First-principles data

RuRh in R-3m
functional: PBE
volume: 13.9 Å³/atom

Br2 Cd1 Hg1 I2 in P-4m2
functional: PBE+D3(BJ)
energy of formation: -0.76 eV/atom

B1 In1 N1 Sb1 in P3m1
functional: PBEsol
remark: doubtful
mean Fermi velocity: 4.076 10⁵ m/s

Al1 Ga1 P2 in R3m, -3.6% biaxial strain in the (0001) plane
functional: PBEsol
lowest optical phonon at the zone centre (negative if imaginary): 65.14 cm⁻¹
mean electronic relative permittivity: 9.347
long-wavelength refractive index (mean over directions): 3.057
birefringence (extraordinary less ordinary index): 0.067